r²SCAN run on ScHf2B6 [P6/mmm] finished: absorption cross section per particle volume (C_abs/V) for a small sphere immersed in water, 400 to 700 nm = 12 μm²/μm³, absorption cross section per particle volume (C_abs/V) for a small sphere immersed in water, 700 to 1350 nm = 9.3 μm²/μm³
r²SCAN run on SnFeMn₆N₂ [P4/mmm] finished: density of states at the Fermi level with spin-orbit coupling = 0.36 per eV per atom
r2SCAN+rVV10 run on C₁₄H₁₈Cl₂N₂O₂Pd [P2₁/c] finished: ΔH_f = -0.2 eV per atom
r²SCAN run on Fe4NiIr [P21/m] finished: ΔH_f = -0.1 eV per atom
r²SCAN run on PtPd₁₂Mg₃ [P4/mmm] finished: imaginary part of the interband dielectric function at 0.5 eV = 102, imaginary part of the interband dielectric function at 0.75 eV = 72, imaginary part of the interband dielectric function at 1 eV = 49, imaginary part of the interband dielectric function at 1.25 eV = 34, imaginary part of the interband dielectric function at 1.5 eV = 26, imaginary part of the interband dielectric function at 2 eV = 16
r2SCAN+SOC run on C₁₆H₁₁N₄O₃Re [P1̄] finished: valence-band spin splitting = 0.00 meV, valence-band linear Rashba/Dresselhaus spin-splitting coefficient = 0.00 eV Å, spin splitting Δ_CB = 0.00 meV, spin-splitting parameter α of the conduction band = 0.00 eV Å
r2SCAN+rVV10 run on Na3LaY2Se6 [C2/m] finished: average QTAIM atomic volume of Na = 9.6 Å³, average QTAIM atomic volume of La = 21.5 Å³, average QTAIM atomic volume of Y = 15.2 Å³, average QTAIM atomic volume of Se = 38.8 Å³
r²SCAN run on AlScTeO₆ [P3̄1c] finished: ΔH_f = -2.5 eV per atom
r2SCAN+SOC run on CuBaP [I4₁md] finished: valence-band spin splitting = 6 meV, spin splitting Δ_CB = 0.00 meV
r²SCAN run on Sn₂InZn [P4/mmm] finished: 5s orbital population per Sn atom (occupied states) = 1.7, Sn 5s-band center vs. E_F (occupied states) = -6.68 eV, 5p orbital population per Sn atom (occupied states) = 2.6, Sn 5p-band center vs. E_F (occupied states) = -3.31 eV
r2SCAN+rVV10 run on HfBaSb₂ [R3̄m] finished: imaginary part of the interband dielectric function at 0.5 eV = 3.3, imaginary part of the interband dielectric function at 0.75 eV = 8.5, imaginary part of the interband dielectric function at 1 eV = 19, imaginary part of the interband dielectric function at 1.25 eV = 20, imaginary part of the interband dielectric function at 1.5 eV = 17, imaginary part of the interband dielectric function at 2 eV = 10
r²SCAN run on LaRhC2 [Amm2] finished: 2p orbital population per C atom (occupied states) = 3.1, C 2p-band center vs. E_F (occupied states) = -4.93 eV
r²SCAN run on K2SnTe3O12 [R-3m] finished: ab-plane effective electron mass = 0.33 m₀, electron m* (∥ c) = 0.31 m₀
r²SCAN run on LuBiO4 [P2/c] finished: G = 32.1 GPa, elastic modulus = 89.7 GPa, Poisson's ratio = 0.40, crystal density = 9.82 g cm⁻³, bulk modulus under hydrostatic loading = 139 GPa, universal anisotropy index A^U = 11
r²SCAN run on Ga₄Ag₈La [I4/mmm] finished: ΔH_f = -0.2 eV per atom
r²SCAN run on Bi₂Pt₂Pd₇ [Imm2] finished: calculated E_gap with SO coupling = 0.00 eV